compound & symmetry & theory & result \\
\hline
YScIr2 & Cmmm & r2SCAN & mean Bader atomic volume of yttrium 12.8 Å³; mean Bader atomic volume of scandium 10.1 Å³; mean Bader atomic volume of iridium 25.1 Å³ \\
Cr3CoPd12 & P4/mmm & r2SCAN & mean Bader atomic volume of chromium 10.7 Å³; mean Bader atomic volume of cobalt 11.0 Å³; mean Bader atomic volume of palladium 15.9 Å³ \\
HfH2S & R3m & r2SCAN & mean Bader atomic volume of hafnium 11.3 Å³; mean Bader atomic volume of hydrogen 5.6 Å³; mean Bader atomic volume of sulfur 21.2 Å³ \\
C24H30B2N2O2 & P-1 & r2SCAN+rVV10 & mean Bader atomic volume of carbon 9.9 Å³; mean Bader atomic volume of hydrogen 6.6 Å³; mean Bader atomic volume of boron 1.9 Å³; mean Bader atomic volume of oxygen 14.2 Å³; mean Bader atomic volume of nitrogen 11.8 Å³ \\
NaCu2SnF8 & Cmmm & r2SCAN+U & mean Bader atomic volume of sodium 7.8 Å³; mean Bader atomic volume of copper 11.1 Å³; mean Bader atomic volume of tin 9.4 Å³; mean Bader atomic volume of fluorine 14.9 Å³ \\
chalcopyrite zinc silicon arsenide & I-42d & r2SCAN & mean Bader atomic volume of zinc 15.6 Å³; mean Bader atomic volume of silicon 13.6 Å³; mean Bader atomic volume of arsenic 28.3 Å³ \\
La2Al7 & P-3m1 & r2SCAN & mean Bader atomic volume of lanthanum 23.4 Å³; mean Bader atomic volume of aluminum 20.6 Å³ \\
Nb2Ga & I4/mcm & r2SCAN & mean Bader atomic volume of niobium 17.1 Å³; mean Bader atomic volume of gallium 16.8 Å³ \\
Sc9MgHf2 & P4/mmm & r2SCAN & mean Bader atomic volume of scandium 18.6 Å³; mean Bader atomic volume of magnesium 29.8 Å³; mean Bader atomic volume of hafnium 46.2 Å³ \\
C10H10Cl2 & P21 & r2SCAN+rVV10 & mean Bader atomic volume of carbon 9.5 Å³; mean Bader atomic volume of hydrogen 6.2 Å³; mean Bader atomic volume of chlorine 29.7 Å³ \\
KNaCrO4 & P3m1 & r2SCAN & mean Bader atomic volume of potassium 18.8 Å³; mean Bader atomic volume of sodium 9.0 Å³; mean Bader atomic volume of chromium 7.1 Å³; mean Bader atomic volume of oxygen 17.6 Å³ \\
Ti2Ni2Ga & Immm & r2SCAN & mean Bader atomic volume of titanium 10.8 Å³; mean Bader atomic volume of nickel 15.8 Å³; mean Bader atomic volume of gallium 15.8 Å³ \\